First-principles data

crystal	space group	case	functional	remark	result
freestanding (110)-oriented tetragonal ZrO2 (P42/nmc) thin film with a thickness of 6 cation layers	-	nitrogen incorporated at both surfaces, 1 × (2 N replacing 3 O) per side in each 26 Å² surface cell, axes of the 3.6 × 3.6 × 5.2 Å cell	r2SCAN on r2SCAN+rVV10 geometries	not checked against measurements; it may have no barrier to the lower form; only metastable	magnitude of the difference between its faces' vacuum levels 0.01 eV
hydroxylated wurtzite ZnO(0001), with 5.6 bridging OH per nm²	-	ordered monolayer of the aminosilane C16H37NSi (O-H* + R-SiMe2(NMe2) → O-SiMe2R* + HNMe2, R = dodecyl), 2.77 molecules per square nanometre, with 1 in the computational cell	r2SCAN+rVV10 on rev-vdW-DF2 geometries	this kind of calculation missed its lab check; the polar slab has an unscreened field; such changes were mostly too negative	change in work function on coating (the step in the vacuum level, with no band bending) 0.83 eV
the reaction Ni(Me-amd)2* → Ni(Me-amd)* + Me-amd* on Al/Ni-terminated NiAl(110) precovered with 12.2 Al per nm²	-	1.64 nm² cell, Me-amd: N,N'-dimethylacetamidinate	optB88-vdW//rev-vdW-DF2	the same calculation in rev-vdW-DF2 missed its lab check on clean surfaces' barriers; the surface itself rearranges; an adsorbed state may be short-lived; the barrier may be far too high, as the top wasn't joined to the reactant; no saddle, as the path falls straight to the products; further bonds break past the saddle	energy of the proposed path's top above the adsorbed reactant 0.79 eV
reaction TaHCp2* → TaH(Cp)* + (Cp)* on N-terminated ε-TaN(10-11)	-	-	harmonic transition-state theory on optB88-vdW//rev-vdW-DF2	the same calculation in rev-vdW-DF2 missed its lab check on barriers; an adsorbate's ring lies on the surface, and has nearly left its metal	log10 of the forward rate constant in s⁻¹ (200 °C) 7.3; log10 of the forward rate constant in s⁻¹ (300 °C) 8.3; log10 of the forward rate constant in s⁻¹ (400 °C) 9.0
Si vacancy near the Al2O3/4H-SiC(0001) interface	-	4H-SiC(0001) Si face against Al2O3, interface 1, 3.3 Å into the 4H-SiC, 4 C nearest neighbours	DFT-r2SCAN	one site in one model; shallow levels aren't counted; the defect moves or rebonds away from this site	stable charge with the Fermi level at the VBM of 4H-SiC 2 e; stable charge with the Fermi level at the CBM of 4H-SiC -3 e
Mo2C	Pbcn	Sb migration by the interstitial mechanism, axes a < c < b	DFT-r2SCAN	not checked against measurements	migration barrier (along [001]) 1.05 eV; migration barrier (in all three dimensions) 2.28 eV; solution energy at the highest saddle (against bulk Sb) 8.42 eV
clean (001) face of HfO2 in the monoclinic phase	-	C atom (in C6H15O3Si; bonded to 2 H, O and C; C-O 1.49 Å, C-C 1.50 Å) of reacted Si(OEt)4 (split into C6H15O3Si (on Hf and O) and C2H5O (on Hf)), at a coverage of 0.95/nm²	r2SCAN ΔSCF on r2SCAN+rVV10 geometries	its lab check passed, but had no case like this; the surface is metastable, as it has a lower form; other products may be lower	core-level C 1s binding energy (from the vacuum level of the adsorbate-free surface, calibrated to one measured line) 292.93 eV
amorphous In-Ga-Zn oxide (In:Ga:Zn = 1:2:1)	-	In atom (bonded to 5 O; 3.96 Å from the defect) at interstitial H (charge +1; as a hydroxyl; nearest metals Ga at 2.5 Å, Ga at 2.5 Å, Zn at 2.9 Å, In at 3.0 Å and In at 4.0 Å)	LAK on r2SCAN geometries	such values missed their lab check, which had only other elements; a learned potential made the glass; includes a lasting rearrangement of the glass; the sign means little, as η is near 1	quadrupole coupling C_Q of ¹¹⁵In -147 MHz
H-precovered 4H-SiC(0001) surface with bilayer steps, bare only where the reaction needs open sites	-	reaction H(g) + NH2* → NH* + H2(g) (abstraction by a radical) at a surface C atom at a step's edge, with an H-terminated C neighbour, 2.62 nm² supercell	ωB97M-V//r2SCAN+rVV10	r2SCAN+rVV10 missed its lab check on barriers	activation barrier (from the adsorbed state) 0.27 eV; transition-state energy (relative to the separated reactants) 0.30 eV; reverse barrier (from the adsorbed products) 0.88 eV; overall barrier (largest rise from any state to a later one, desorption included) 0.30 eV
α-cristobalite SiO2(101) slab bearing 4.9 single silanols (≡Si-OH) per square nanometer of surface	-	band of the symmetric C-H stretch of CH3 bonded to N (6 modes per cell) at the reacting site after the step B-O-H* + Hf(NMe2)4 → B-O-Hf(NMe2)3* + HNMe2 (earlier: BCl3 binds at O-H and loses Cl as HCl, then H2O replaces the grafted group's Cl with OH, releasing HCl (twice)), cell area 1.6 nm²	rev-vdW-DF2	not checked against measurements; the product may have lower forms	infrared intensity (per cell, field normal to the surface) 180 km/mol
β-silicon nitride	-	complex formed by boron replacing silicon and carbon replacing nitrogen, N site with Si coordination number 3 and average bond distance 1.73 Å, supercell moment 1 μB for charge +1, 0 μB for charge 0	HSE06 + one-dimensional multiphonon theory	from an extrapolated curve; such values missed their lab check badly, and real capture can be far faster	direct multiphonon capture cross-section at 300 K (hole capture at charge 0) 9e-18 cm²; direct multiphonon capture cross-section at 150 K (hole capture at charge 0) 6.4e-18 cm²; direct multiphonon capture cross-section at 450 K (hole capture at charge 0) 1.4e-17 cm²; direct multiphonon capture coefficient at 300 K (hole capture at charge 0) 1e-10 cm³/s; activation energy of the capture cross-section near 300 K (hole capture at charge 0) 0.03 eV
ordered Hf0.5Zr0.5O2	#7	complex formed by lanthanum replacing hafnium and lanthanum replacing zirconium, ordered phase of the alloy, minimum-energy defect configuration at each q	DFT-HSE06	not checked against measurements	change in formation energy at a hydrostatic volume change of -1.5% (charge 0) 597 meV; change in formation energy at a hydrostatic volume change of +1.5% (charge 0) -582 meV; change in formation energy at -2% biaxial strain in the (001) plane (charge 0) 1012 meV; change in formation energy at +2% biaxial strain in the (001) plane (charge 0) -964 meV; change in formation energy at -1% strain under uniaxial stress along [100] (charge 0) 132 meV; change in formation energy at +1% strain under uniaxial stress along [100] (charge 0) -130 meV
an extra F atom in amorphous W2N	-	in one cell, at the most stable site, with nearby atoms W 2.14, W 2.19, W 2.46, W 2.70 Å away	DFT-r2SCAN	a most stable site has a host atom moved to another place, and a lower one may have been missed; a learned potential made the glass	Bader charge of F -0.78 e; rough partial volume of F 4.7 Å³; largest displacement of a host atom (one of N) 2.80 Å
wurtzite aluminum nitride	#186	complex formed by calcium replacing aluminum and silicon replacing aluminum, ground-state structure at each charge state q	DFT-HSE06	the spin is unsure; the pair may not be bound; not checked against measurements	relaxation volume (charge +2, Fermi level at the valence band top) 9.1 Å³; relaxation volume (charge +2, Fermi level at the conduction band bottom) 23.1 Å³; slope of the formation energy with tensile biaxial strain in the (001) plane (charge +2, Fermi level at the valence band top) -10 meV/%; slope of the formation energy with tensile strain under uniaxial stress along [100] (charge +2, Fermi level at the valence band top, minimum over orientations) -27 meV/%; slope of the formation energy with tensile strain under uniaxial stress along [100] (charge +2, Fermi level at the valence band top, maximum over orientations) 10 meV/%
hexagonal SiC (4H, P6₃mc) with 3.0×10²¹ Ti atoms/cm³ occupying 6.25% of the Si positions	-	neutral impurity under periodic boundary conditions, cubic-like (k) site surrounded by 4 C, site-symmetry group 3m, cell held at the undoped r2SCAN lattice, without spin-orbit coupling	DFT-r2SCAN	not checked against measurements; another form is close in energy, and other methods may prefer it	shift on doping of the fourth-lowest level into which the conduction band edge splits 0.267 eV; spectral weight of the fourth-lowest level into which the conduction band edge splits 11 %
O/Al(100) at a coverage of 0.8 atoms/nm²	-	recoil ejection of O from the surface, outermost O atom with 3 O-Al bonds to the surface, 9.129 eV recoil along the outward surface normal, 1.27 nm² cell, 0 K, single trajectory	r2SCAN molecular dynamics	-	magnetic moment within the O's atomic spheres (at 61.21 fs) 1.30 μB